Computed values

Q: What does r2SCAN meta-GGA give for Hf2CrPt9 (P4/mmm)?
A: The computed Eg is 0.00 eV.